At the EV93 level, YInSe2 (space group R3m) shows an electron band mass of 0.48 m0. According to HSE, the (100) surface of Sc2MoGa5 (space group I4mm) (9.2 Å film) (remark: doubtful: it includes the strain energy of another functional's geometry) has a surface energy γ of 1.37 J/m². According to GGA-PBEsol, a (110) thin film of BaY2Ag3 (thickness: approx. 8 Å, indexing: ordered cell, substitution: Sr for outermost Ba) has an E_vac − E_F of 3.04 eV. At the GGA-PBEsol level, Au substituting for Pd in TiPdNi4 (space group F-43m) (1 in 4) shows a mean density of states in a window of roughly ±0.4 eV centred on E_F of 1.037 states/eV per atom. According to GGA-PBEsol, the (001) Zr2TaGe6 surface (space group C222) (13.9 Å thick film) has a mean density of states in a window of roughly ±0.2 eV centred on E_F of 0.489 states/eV per atom. At the MS-PBEl level, the (110) FrInO2 surface (space group I-42d) (11.2 Å thick film) shows an E_vac − E_CBM of 2.51 eV. According to GGA-PBEsol, a Zn dopant on a Fe site (Zn(Fe)) in FeAl3Si2 (space group Pbcn) (1 out of 4) has a mean density of states in a window of roughly ±0.4 eV centred on E_F of 0.297 states/eV per atom. At the LDA level, a Se dopant on a Te site (Se(Te)) in NaAu3TiTe4 (space group P-43m) (Se doping level: 25%) shows a calculated largest gap near E_F of 0.238 eV and a calculated ε(lowest unoccupied) − ε(highest occupied) of 0.238 eV. According to GGA-PBEsol, neutral interstitial Hg (Hg(i)) in Hg2Zn5Se2Te5 (space group P1) (supercell size: 28 atoms, reference: pure elements) has an energy of formation of 1.64 eV. According to r²SCAN, the (10-11) surface of ZrBr2 (space group R-3) (14.5 Å film) has an average nearest-neighbour interatomic distance of 2.677 Å, a film thickness measured between the outermost atomic centers of 14.04 Å and a shortest interatomic distance d_min of 2.627 Å. At the PET-OMat-S (machine-learned potential) level, a Li dopant on a Cu site (Li(Cu)) (8-fold site) in Ca2MgCu3Sn4 (space group C222) (1 out of 9) shows a ΔE_sub of -0.54 eV. According to GGA-PBEsol, AuCu4Mg2Zn2 (space group Imm2) has a mean density of states in a window of roughly ±0.4 eV centred on E_F of 0.290 states/eV per atom and a mixing energy relative to AuCu4Zn4 and AuCu4Mg4 in the I4/mmm structure of -15.16 meV atom⁻¹. According to HSE, a Ga dopant on a Si site (Ga(Si)) (4-fold site) in Sr2Cu4ZnSi3 (space group C222) (1 out of 9) has a mean density of states in a window of roughly ±0.4 eV centred on E_F of 0.315 states/eV per atom. According to HSE12s, a Ti dopant on a Hf site (Ti(Hf)) in HfCoAl2 (space group P4/mmm) (1 out of 8) has a mean density of states in a window of roughly ±0.4 eV centred on E_F of 0.346 states/eV per atom, a spin polarisation near the Fermi level of -14.21 % and a highest spin moment of any atom of 1.875 μB. At the GGA-PBEsol level, Re substituting for Al in Heusler TiCo2Al (space group Fm-3m) (1 in 8) shows a mean density of states in a window of roughly ±0.4 eV centred on E_F of 0.612 states/eV per atom, a spin polarisation near the Fermi level of 36.51 %, a total spin moment per cell of 11.92 μB and a highest spin moment of any atom of 0.966 μB. At the MACE-MPA-0 (machine-learned potential) level, the (110) Ti3Ru2 surface (space group P4/mmm) (4.3 Å thick film) shows a surface energy γ of 2.09 J/m². According to r²SCAN, Sn substituting for S (next to 2 Cu and 2 Ge) in Cu2GeS3 (space group Imm2) (1 in 15) has a unit cell dimension a of 3.795 Å, a cell parameter along the b axis of 11.10 Å, a lattice parameter c of 5.350 Å, an average distance from the dopant site to its 4 nearest neighbors of 2.621 Å and a per-atom volume change ΔV/V_0 of 2.611 %. According to TM, a Ni dopant on a Ga site (Ni(Ga)) in β-GaSe (space group P63/mmc) (1 out of 16) (remark: doubtful: it includes the strain energy of another functional's geometry) has a ΔE_sub of 1.97 eV. At the mBJ level, glaserite-type K3YV2O8 shows a calculated largest gap near E_F of 4.124 eV and a calculated ε(lowest unoccupied) − ε(highest occupied) of 4.124 eV. According to HSE, a Sb dopant on a Se site (Sb(Se)) in CsCrSe2 (space group R-3m) (1 out of 14) (remark: doubtful) has a calculated largest gap near E_F of 0.471 eV. According to HSE, the (001) surface of ZrB12 (space group Fm-3m) (3.7 Å film) (remark: doubtful: it includes the strain energy of another functional's geometry) has a surface energy γ of 4.10 J/m². According to HSE12, the (110) surface of PbS2 (space group Pa-3) (9.7 Å film) has a calculated band-gap energy of 2.22 eV. According to r²SCAN, ScCo4Al8 (space group Immm) has a unit cell dimension a of 5.024 Å, a cell parameter along the b axis of 8.380 Å and a lattice parameter c of 8.381 Å. At the r²SCAN level, S substituting for N (site 1 of 3) in Zr7C2N5 (space group P-1) (1 in 10) shows a unit cell dimension a of 3.304 Å, a cell parameter along the b axis of 5.729 Å, a lattice parameter c of 9.912 Å, an average distance from the dopant site to its 6 nearest neighbors of 2.506 Å and a per-atom volume change ΔV/V_0 of 3.336 %.